Calculated properties

IrAl (#221), Li-for-Ir substitution by DFT (r2SCAN) => Bader charge on Li 0.82 e, Li magnetic moment 0 μ_B, relaxation volume ΔV_rel -1.5 Å3, shortest Li-Al interatomic distance 2.55 Å, shortest Li-Ir interatomic distance 2.99 Å
Ti2AlC (#194), vacancy-assisted Li migration, on Al's site, paired with a vacancy of Al by DFT (r2SCAN) (remark: a structure wasn't relaxed in its final electronic state) => Q_Bader(Li), lowest-energy state 0.83 e, magnetic moment of Li in the lowest-energy state 0.14 μ_B, defect relaxation volume in the ground state 2.7 Å3, minimum Li-Ti distance in the ground state 2.88 Å, minimum Li-Al distance in the ground state 2.95 Å
C (Fd-3m), cleavage through a sheet of interstitial Li in the (111) plane, 4.56 Li per nm² or 1 per 4 primitive cells of the plane, neutral cell, cut between atomic planes 1.54 Å apart, with Li in the crystal before cleaving by DFT (r2SCAN) => Bader charge on Li 0.80 e, shortest Li-C interatomic distance 1.64 Å, sheet-normal dilatation 0.24 Å